Calculations on W3P2N (space group R32) with vdW-DF3-opt2 (remark: doubtful: it includes the strain energy of another functional's geometry) yield an energy of mixing from WN and WP in the P-6m2 structure of 228.8 meV/atom.